At the HSE level, Ga6AlP6Sb (R3m, No. 160) shows a calculated smallest direct gap of 0.663 eV. At the r²SCAN level, SrZn2O3 (Immm) shows a calculated smallest direct gap of 2.533 eV.